With r2SCAN meta-GGA, we obtain for WV2Ru5 (Fmm2) an atomic volume of 13.8 Å^3/atom.